Within r²SCAN+rVV10, Cs4CdPdTe4 (010) (space group Ibam) is found to have a specific surface energy of 0.20 J/m^2.
K2BC3F (space group Pmm2) was studied in HSE06 hybrid DFT, where its theoretical minimum direct band gap equals 1.20 eV, its density equals 2.45 g cm⁻³ and its E_hull (compound itself excluded from the hull) equals 56 meV per atom.
Ca2Sc2N3 (space group R-3m) (spin-orbit: if heavy) was studied in r2SCAN meta-GGA, where its electron-phonon resistivity at 300 K along the direction of highest conductivity equals 4.08 μΩ cm, its electrical resistivity anisotropy ratio (max/min) equals 167.32, its phonon-limited resistivity at 77 K from the Ziman formula (r2SCAN, including any spin-orbit correction) equals 0.39 μΩ cm, its relative increase in electron-phonon resistivity with temperature at 300 K in r²SCAN (spin-orbit correction included, if any) equals 0.446 % per K, its Drude relaxation time at 300 K (r2SCAN, with any spin-orbit correction) equals 153.9 fs and its r²SCAN intraband plasma frequency with spin-orbit coupling correction, if any equals 2.28 eV.
La3Ac4Po8 (space group R-3m) was studied in r²SCAN+rVV10, where its formation enthalpy equals -1.49 eV/atom.
HfTa3N4 (21-30) (space group P-6m2) was studied in r2SCAN meta-GGA, where its specific surface energy equals 2.79 J/m^2.
Within r2SCAN meta-GGA, ZnAl2SnP4 (space group I-42m) is found to have a total magnetic moment per atom of 0.00 μB per atom.
Pt2ThSe4 (space group I41/a) was studied in r²SCAN+rVV10, where its theoretical minimum direct band gap equals 1.14 eV.
Within r2SCAN meta-GGA, Sc4BC4 (space group I4/mmm) is found to have a formation enthalpy of -0.60 eV/atom.
HoOs3IrP12 (space group R-3) was studied in HSE06 hybrid DFT (remark: 4f levels left out), where its theoretical minimum direct band gap equals 0.67 eV.
Within r²SCAN's bands fitted to HSE06's (with spin-orbit coupling), magnesium antimonide (Mg3Sb2) (space group I-42d) (temperature: 300, bands: hse06, carriers: electrons, doping: 19) is found to have a HSE06 band gap of the underlying bands, including spin–orbit coupling of 1.50 eV.
Within r2SCAN meta-GGA, zirconium germanate (ZrGeO4) (space group I41/amd) (temperature: 300) is found to have a lattice thermal conductivity along [001] at 300 K obtained by solving the BTE with r2SCAN force constants of 15.48 W/(m·K) and a r2SCAN-calculated κph/CLTE at T = 300 K of 5.25 MW/m.
Zr3GeN2 (space group P63/mmc) was studied in r2SCAN meta-GGA, where its average volume per atom equals 14.5 Å³ per atom.
Pb5Bi4Sn2Te13 (space group P-1) (temperature: 600, bands: hse06, carriers: electrons, doping: 19) was studied in strained cells' levels (r²SCAN, without spin-orbit coupling), where its electron deformation potential equals 1.3 eV.
Within r²SCAN+rVV10, Ga3N2O2F11 (space group P-1) is found to have a total magnetic moment per atom of 0.00 μB per atom.
Bi2MnO4 (space group P4/ncc) was studied in r²SCAN+U, where its total magnetic moment per atom equals 0.00 μB per atom.
TlPbF3 (11-20) (space group R3m) was studied in r²SCAN+rVV10, where its valence band maximum below the vacuum level equals 6.34 eV.